Calculations on the gas-phase dissociative electron attachment e⁻ + InMe2(NCO) → InMe2 + NCO⁻ with r²SCAN-D4//ωB97X-D3(BJ) (remark: not checked against measurements) yield a thermochemical threshold energy at 0 K of 0.67 eV.

Calculations on gas-phase negative ion formation via e⁻ + SiOCl → SiCl + O⁻ with B2GP-PLYP-D3(BJ)//ωB97X-D3(BJ) (remark: not checked against measurements) yield a thermochemical threshold energy at 0 K of 4.22 eV.

With B2GP-PLYP-D3(BJ)//ωB97X-D3(BJ), we obtain for the gas-phase dissociative ionization e⁻ + MeOH → OCH3⁺ (rearranged) + H + 2 e⁻ (parent molecule: methanol) (remark: this method's mean absolute error is over its lab check's limit) a thermochemical threshold energy at 0 K of 11.50 eV.

With B2GP-PLYP-D3(BJ)//ωB97X-D3(BJ), we obtain for the gas-phase ion-pair formation e⁻ + BFCl → BCl⁺ + F⁻ + e⁻ (remark: not checked against measurements) a thermochemical threshold energy at 0 K of 11.86 eV.

With ωB97M-V//ωB97X-D3(BJ), we obtain for the gas-phase ion-pair dissociation e⁻ + C5F10O → (CF3)2CFC(O)CF2⁺ + F⁻ + e⁻ (parent molecule: perfluoro(3-methyl-2-butanone)) (remark: not checked against measurements) a thermochemical threshold energy at 0 K of 10.72 eV.

With PBE0-D3(BJ)//ωB97X-D3(BJ), we obtain for the gas-phase dissociative electron attachment e⁻ + InH2(hmds) → InH(hmds)⁻ + H (hmds: bis(trimethylsilyl)amido) (remark: not checked against measurements) a thermochemical threshold energy at 0 K of 0.91 eV.

With r²SCAN-D4//ωB97X-D3(BJ), we obtain for electron ionization of gaseous FeI2(CO)4 with neutral loss of FeI2(CO)3 to leave CO⁺ and 2 free electrons (remark: not checked against measurements; a ground state's spin is unsure) a thermochemical threshold energy at 0 K of 15.38 eV.

Calculations on H atom elimination from ReO2H upon gas-phase electron capture to leave the ReO2⁻ anion with CCSD(T)//ωB97X-D3(BJ) (remark: not checked against measurements; a ground state's spin is unsure) yield a thermochemical threshold energy at 0 K of 0.79 eV.